WC run on LiAgAlGaS4 [I-4] (remark: doubtful: it includes the strain energy of another functional's geometry) finished: alloy formation enthalpy from the I-4 parent compounds LiAgAl2S4 and LiAgGa2S4 = 2.730 meV atom⁻¹